Calculated properties

Calculations on Cs$_{3}$AsTe$_{3}$ [C2/m] with r2SCAN+rVV10 yield a calculated direct band gap with SOC of 1.42 eV.
With r2SCAN+rVV10, we obtain for Cd$_{3}$TeSe$_{2}$ [Fdd2] a calculated direct band gap with SOC of 0.83 eV.
With r2SCAN, we obtain for strontium lanthanum bismuth oxide (Sr$_{2}$LaBiO$_{6}$) [C2/m] a calculated direct band gap with SOC of 2.75 eV.
Calculations on Sc$_{2}$(TeO$_{3}$)$_{3}$ [P6$_{3}$/m] with r2SCAN yield a calculated direct band gap with SOC of 4.26 eV.
Calculations on lithium radium aluminum sulfide (LiRa$_{2}$AlS$_{4}$) [P2$_{1}$/m] with r2SCAN+rVV10 yield a calculated direct band gap with SOC of 2.85 eV.
Calculations on cesium potassium thorium bromide (CsKThBr$_{6}$) [P-31c] with r2SCAN+rVV10 yield a calculated direct band gap with SOC of 4.42 eV.
With r2SCAN, we obtain for AuSbF$_{6}$ [Fm-3m] a calculated direct band gap with SOC of 0.45 eV.
Calculations on gallium protactinium molybdenum oxide (GaPaMoO$_{6}$) [P4$_{2}$nm] with r2SCAN yield a calculated direct band gap with SOC of 0.45 eV.
Calculations on GaHfCl5 [C2/c] with r2SCAN+rVV10 yield a calculated direct band gap with SOC of 2.94 eV.
Calculations on radium silver scandium oxide (Ra$_{2}$AgScO$_{4}$) [P4/mmm] with r2SCAN yield a calculated direct band gap with SOC of 2.63 eV.
With r2SCAN, we obtain for K3Ac(BO3)2 [P-3m1] a calculated direct band gap with SOC of 3.34 eV.
With r2SCAN, we obtain for cesium potassium bismuth oxide (CsK$_{3}$Bi$_{2}$O$_{5}$) [Cm] a calculated direct band gap with SOC of 3.35 eV.